Simulation summary

compound, symmetry, case, method, remark, result
amorphous Ga-Zn oxide (Ga:Zn = 1:2), -, "Zn atom (bonded to 4 O; 3.06 Å from the defect) at interstitial H (charge -1; as a hydroxyl; nearest metals Ga at 2.3 Å, Ga at 2.5 Å, Ga at 2.6 Å, Zn at 3.1 Å and Zn at 3.1 Å)", HSE06 on r2SCAN geometries, "such values missed their lab check; a learned potential made the glass; metals trap two of the electrons, and in HSE06 such forms are almost never as stable as charge +1", ⁶⁷Zn quadrupole coupling constant (C_Q) -13.0 MHz
P substituting for Se beside an empty Se site in the other Se sublayer of an unsupported 2H-WSe2 monolayer, -, -, HSE06, -, equilibrium charge state at midgap -1 e; q_max (stable charge states) 1 e; q_min (stable charge states) -1 e
CoSi2, Fm-3m, "fluorite-type structure, in tension along [100], other stresses relaxed", r2SCAN, "run without spin, though a magnetic state lies lower at the highest stress; past the first instability in r2SCAN", strain perpendicular to both the pulling direction and [010] at 60% axial extension -10.1 %; strain perpendicular to both the pulling direction and [010] at 62.5% axial extension -10.2 %; strain perpendicular to both the pulling direction and [010] at 65% axial extension -10.4 %
amorphous HfO2 with 6.7 OH/nm², -, "reaction [C5H7O2]* + Hf(OtBu)4 → OtBu* + [C5H7O2]Hf(OtBu)3* (Hf(OtBu)4 = tetrakis(tert-butoxo)hafnium) at a full inhibitor layer of acetylacetone (enol) (bound by Hacac + OH* → C5H7O2* + H2O; 3.3 per nm²), lateral cell area 1.19 nm², under 10 Pa of gas", transition-state theory on ωB97M-V//r2SCAN+rVV10, not checked against measurements; a higher saddle may lie on the way; an unconfirmed saddle; crowded by its periodic images; one patch of a glass that a learned potential made; with estimated vibrations, "Arrhenius activation energy Ea with the adsorbed state as initial state, T = 250 °C 3.22 eV; common logarithm of the forward reaction rate coefficient (per second, from the adsorbed state) at 250 °C -22.3"
isolated neutral Be–Au atom pair, -, "lowest state found, a positive value means Au is the positive end of the dipole", scalar-relativistic r2SCAN, -, dipole moment at a separation of 0.45 Å -1.66 D; dipole moment at a separation of 0.5 Å -1.59 D; dipole moment at a separation of 0.6 Å -1.74 D; dipole moment at a separation of 0.7 Å -2.55 D; dipole moment at a separation of 0.8 Å -1.67 D; dipole moment at a separation of 0.9 Å -0.99 D
"hydroxylated monoclinic ZrO2(-111), with 4.5 bridging OH per nm², carrying the product of O-H* + RuCp2 → O-Ru(C5H5)* + CpH", -, "reaction Ru(C5H5)* + H2 → RuH* + CpH, 1.33 nm² surface unit cell", ωB97M-V//r2SCAN+rVV10, not checked against measurements; a lower path may exist; the precursor's own reaction is doubtful, Ea from the adsorbed state 2.41 eV; apparent barrier (transition state vs. separated reactants) 2.30 eV
SrNi2As2, I4/mmm, r2SCAN-relaxed structure, PBEsol, -, average Fermi velocity 4.73 ×10⁵ m/s
4H-SiC (P63mc) with Ge on 2.78% of the C sites (1.3×10²¹ cm⁻³), -, "periodic array of neutral dopants, site beside 4 Si (quasi-cubic), at the undoped r2SCAN lattice, site symmetry 3m, no spin-orbit coupling", LAK on r2SCAN geometries, "not checked against measurements; another form is close in energy, and other methods may prefer it", "conduction-band velocity normalised to the undoped value, after correction for supercell folding, at the energy to which one electron per dopant would fill the band 0.99; spectral weight of the unfolded conduction band at the level corresponding to one electron per dopant 94 %; projection of the conduction band onto Ge atoms at the Fermi energy for one electron per dopant atom 1.9 %; percentage contribution of the replaced atom to the undoped conduction band, at the level it would fill to if each dopant gave one electron 1.0 %"
GaAl7N8, Cm, "interstitial Cr, an ordered alloy", r2SCAN, -, QTAIM charge of the Cr atom with the defect in the +3 charge state 1.39 e; QTAIM charge of the Cr atom with the defect in the +2 charge state 0.96 e; QTAIM charge of the Cr atom with the defect in the +1 charge state 0.47 e
manganese at the Σ9 (114)[1-10] symmetric tilt grain boundary in fcc iridium, -, areal solute density 1/1.25 nm⁻², PBEsol, only its sign in r2SCAN was checked against measurements; the parted cell's thin grains changed as it relaxed, "effect of solute on work of separation, per solute atom, Rice-Wang (positive = cohesion-enhancing, negative = embrittling), without solute rearrangement to other surface sites 0.24 eV"
amorphous In-Ga-Zn oxide (In:Ga:Zn = 5:1:3), -, "Zn atom (bonded to 4 O; to 5 O without the defect; 2.74 Å from the defect) at an O vacancy holding one H (charge -1; as H on metal; the missing O was bonded to 2 In, 1 Ga and 1 Zn; nearest metals In at 1.8 Å, In at 1.9 Å, In at 2.7 Å, In at 3.3 Å and Ga at 3.6 Å)", HSE06 on r2SCAN geometries, "such values missed their lab check; a learned potential made the glass; it may ionize in a larger cell; metals trap two of the electrons, and in HSE06 such forms are almost never as stable as charge +1; the sign means little, as η is near 1", ⁶⁷Zn quadrupole coupling constant (C_Q) -20.8 MHz
isolated neutral Sc–La atom pair, -, "lowest state found, a positive value means La is the positive end of the dipole", scalar-relativistic r2SCAN, -, dipole moment at a separation of 2.2 Å 1.78 D; dipole moment at a separation of 2.4 Å 2.76 D